Simulation summary

[DFT (PBEsol)] LaB4C4 (P-6m2): density of electronic states g(E) within roughly 0.4 eV on either side of the Fermi level = 0.335 states/eV per atom, maximum phonon frequency at Γ (simulation cell) = 1129 1/cm
[hybrid DFT (HSE06)] (001) NbWMo₂C₂ surface (P2₁, monoclinic), 12.1 Å slab: work function Φ = 3.86 eV
[DFT (PBEsol)] (110) Ca₅Ag surface (P4/mmm, tetragonal), 5.3 Å slab: density of electronic states g(E) within roughly 0.2 eV on either side of the Fermi level = 1.054 states/eV per atom
[PET-OMat-S (machine-learned potential)] YCo₂AlC (Cmcm, orthorhombic): V/N = 13.8 Å^3/atom
[hybrid DFT (HSE06)] pyrite-type platinum pernitride, Mn_Pt center, doped with 25% manganese: a = 4.768 Å, average distance from the impurity site to the 6 nearest atoms = 2.058 Å, per-atom volume change ΔV/V0 = -0.936 %
[DFT (r2SCAN)] AgRhF4 (P21/c), Pd substituting for Rh, 1 in 4: a = 5.947 Å, unit-cell edge length b = 5.064 Å, cell length c = 5.272 Å, average distance from the impurity site to the 6 nearest atoms = 2.073 Å, per-atom volume change ΔV/V0 = 0.401 %
[HSE12] Ga₃AlPAs₃ (P3m1, trigonal), S_P center, substitution level 1/4 (remark: doubtful): calculated maximum gap around the Fermi energy = 1.257 eV, total spin magnetic moment of the cell = 0.000 Bohr magnetons, maximum atom-resolved spin moment = 0.000 Bohr magnetons
[r²SCAN+SOC] CaY3Ag4 (P4/mmm), neutral Ca vacancy, 32-atom cell, from the pure elements (remark: doubtful: it includes the strain energy of another functional's geometry): formation energy = 2.16 eV
[hybrid DFT (HSE06)] Magnéli phase Ti₆O₁₁ (P1̄, triclinic), P_O center (site 1 of 11), substitution level 1/22: density of electronic states g(E) within roughly 0.4 eV on either side of the Fermi level = 0.123 states/eV per atom, spin polarization near the Fermi level = 42.65 %, total spin magnetic moment of the cell = 3 Bohr magnetons, maximum atom-resolved spin moment = 0.572 Bohr magnetons
[DFT (r2SCAN)] (101̄0) Zr₆SnBi₂ surface (P6̄2m, hexagonal), 20.0 Å slab: γ_surf = 1.36 J/m^2
[DFT (r2SCAN)] TiNbMoAl (P4mm, tetragonal), Si_Al center, substitution level 1/8: ΔE_sub = -0.31 eV
[hybrid DFT (HSE06)] ScCr₂Ga₄ (I4/mmm, tetragonal): net spin moment = 0.82 μB per atom